* the gas-phase dissociative ionization e⁻ + SnHBr → SnBr + H⁺ + 2 e⁻: PBE0-D3(BJ)//ωB97X-D3(BJ) (remark: not checked against measurements) thermochemical threshold energy at 0 K 16.04 eV
* gas-phase dissociative electron attachment e⁻ + Sn(CH2Ph)Cl3 → SnCl3⁻ + CH2Ph: PBE0-D3(BJ)//ωB97X-D3(BJ) (remark: not checked against measurements) thermochemical threshold energy at 0 K -1.69 eV
* gas-phase ion-pair formation e⁻ + SiH2(SiMe3) → SiH(SiMe3)⁺ + H⁻ + e⁻: B2GP-PLYP-D3(BJ)//ωB97X-D3(BJ) (remark: not checked against measurements) thermochemical threshold energy at 0 K 9.99 eV
* the gas-phase dissociative ionization e⁻ + RuHCl → RuCl⁺ + H + 2 e⁻: r2SCAN-D4//ωB97X-D3(BJ) (remark: not checked against measurements; a ground state's spin is unsure) thermochemical threshold energy at 0 K 10.63 eV
* gas-phase dissociative electron attachment e⁻ + InH(NMe2)2 → In(NMe2)2 + H⁻: r2SCAN-D4//ωB97X-D3(BJ) (remark: not checked against measurements) thermochemical threshold energy at 0 K 2.03 eV
* dissociative attachment process e + ZrHF2 → H⁻ + ZrF2 in the gas phase: ωB97M-V//ωB97X-D3(BJ) (remark: not checked against measurements; a ground state's spin is unsure) thermochemical threshold energy at 0 K 2.50 eV
* the gas-phase ion-pair formation e⁻ + Sc(NH2) → Sc⁺ + NH2⁻ + e⁻: PBE0-D3(BJ)//ωB97X-D3(BJ) (remark: not checked against measurements) thermochemical threshold energy at 0 K 9.43 eV
* gas-phase dissociative ionization e⁻ + Ti(OtBu) → Ti⁺ + OtBu + 2 e⁻: ωB97M-V//ωB97X-D3(BJ) (remark: not checked against measurements; unsure, as CCSD(T) disagrees; a ground state's spin is unsure) thermochemical threshold energy at 0 K 10.58 eV
* gas-phase dissociative electron attachment e⁻ + MoCp(OH)2 → MoCp(OH) + OH⁻: ωB97M-V//ωB97X-D3(BJ) (remark: not checked against measurements; a ground state's spin is unsure) thermochemical threshold energy at 0 K 2.06 eV
* ion-pair dissociation of gaseous Zn(NiPr2) into Zn⁺ and NiPr2⁻ by electron impact: ωB97M-V//ωB97X-D3(BJ) (remark: not checked against measurements) thermochemical threshold energy at 0 K 9.14 eV
* dissociative electron attachment to gas-phase SiClI2 yielding SiClI⁻ + I: B2GP-PLYP-D3(BJ)//ωB97X-D3(BJ) (remark: not checked against measurements) thermochemical threshold energy at 0 K 0.06 eV
* MoCl2⁺ + H + 2e⁻ channel in electron ionization of gaseous MoHCl2: CCSD(T)//ωB97X-D3(BJ) (remark: not checked against measurements) thermochemical threshold energy at 0 K 11.08 eV
* the gas-phase dissociative electron attachment e⁻ + BH2(NMe2) → BH(NMe2)⁻ + H: B2GP-PLYP-D3(BJ)//ωB97X-D3(BJ) (remark: not checked against measurements) thermochemical threshold energy at 0 K 4.67 eV
* gas-phase dissociative electron attachment e⁻ + RhMeCl → RhCl⁻ + CH3: PBE0-D3(BJ)//ωB97X-D3(BJ) (remark: not checked against measurements) thermochemical threshold energy at 0 K 0.63 eV
* dissociative attachment process e + TeCl(NCO) → Cl⁻ + Te(NCO) in the gas phase: r2SCAN-D4//ωB97X-D3(BJ) (remark: not checked against measurements) thermochemical threshold energy at 0 K -1.00 eV
* the gas-phase dissociative electron attachment e⁻ + AuMe3(PMe3) → AuMe2(PMe3)⁻ (as loosely held pieces) + CH3: r2SCAN-D4//ωB97X-D3(BJ) (remark: not checked against measurements) thermochemical threshold energy at 0 K 0.54 eV
* gas-phase dissociative electron attachment e⁻ + BCl(OiPr) → BCl + OiPr⁻: B2GP-PLYP-D3(BJ)//ωB97X-D3(BJ) (remark: not checked against measurements) thermochemical threshold energy at 0 K 2.58 eV
* gas-phase dissociative electron attachment e⁻ + NMe3 → NMe2⁻ + CH3, parent molecule: trimethylamine: ωB97M-V//ωB97X-D3(BJ) (remark: not checked against measurements) thermochemical threshold energy at 0 K 2.82 eV
* gas-phase reaction e + CH2CHO → CH2⁺ + HCO + 2e, parent molecule: vinoxy radical: PBE0-D3(BJ)//ωB97X-D3(BJ) (remark: not checked against measurements) thermochemical threshold energy at 0 K 14.77 eV
* dissociative electron attachment to gas-phase AlHCl yielding AlH⁻ + Cl: CCSD(T)//ωB97X-D3(BJ) (remark: not checked against measurements) thermochemical threshold energy at 0 K 3.39 eV
* the gas-phase dissociative ionization e⁻ + TeMe(SMe) → Te(SMe) + CH3⁺ + 2 e⁻: r2SCAN-D4//ωB97X-D3(BJ) (remark: not checked against measurements) thermochemical threshold energy at 0 K 12.04 eV
* the gas-phase dissociative electron attachment e⁻ + C6F14 → CF3CF2CF2CF2CF2CF2⁻ + F, parent molecule: perfluorohexane: ωB97M-V//ωB97X-D3(BJ) (remark: not checked against measurements) thermochemical threshold energy at 0 K 3.13 eV
* the gas-phase dissociative electron attachment e⁻ + NHCl2 → NCl2⁻ (as loosely held pieces) + H: B2GP-PLYP-D3(BJ)//ωB97X-D3(BJ) (remark: not checked against measurements) thermochemical threshold energy at 0 K 1.14 eV
* gas-phase reaction e + WOCl4(C2H4) → C2H4⁺ + WOCl4 + 2e: r2SCAN-D4//ωB97X-D3(BJ) (remark: not checked against measurements) thermochemical threshold energy at 0 K 10.40 eV